Calculated properties

hydroxylated monoclinic HfO2(-111) surface bearing 2.3 terminal OH and 2.3 bridging OH per nm², reaction OH* + NH3 → NH2* + H2O (surface group's replacement), 1.31 nm² cell by r2SCAN+rVV10 => d_Hf–N (newly formed bond, final state) 2.07 Å
hexagonal SiC in P63mc, substitutional Nb on the Si site at a pure-edge threading dislocation (b = a), 4H polytype, Burgers vector 1/3⟨11-20⟩, line along [0001], glide plane (1-100), lowest core structure found, one defect per 10.1 Å of line by HSE06 on r2SCAN geometries (remark: not checked against measurements) => lowest-formation-energy charge state in the dislocation core, E_F at midgap 0.00 e, thermodynamically stable defect charge state in bulk, midgap Fermi level 1 e, charge transition level ε(+1/0) at the dislocation core, relative to the bulk VBM 1.18 eV, charge transition level ε(0/-1) at the dislocation core, relative to the bulk VBM 1.74 eV, charge transition level ε(+1/0) in the bulk, relative to the VBM 2.08 eV, charge transition level ε(0/-1) in the bulk, relative to the VBM 2.81 eV